Simulation summary

HSE06 ΔSCF gives an O atom (bonded to 2 Si at 1.61 to 1.67 Å with an angle of 131°; 3.1 Å from the defect's centre; 1.5 Å into the amorphous SiO2 from the interface) at a Si dangling bond (backed by two Si and one Ge, a centre of the Pb family) (charge -1; 0.7 Å into the Si0.75Ge0.25 from the interface) in a stack of SiO2/Si0.75Ge0.25(001) strained to Si (remark: atoms' shifts narrowly missed their lab check; one small model of the interface; the alloy is an ordered stand-in) an O 1s XPS peak shift toward higher binding energy from the average position inside the amorphous SiO2 before the defect is introduced of -1.51 eV.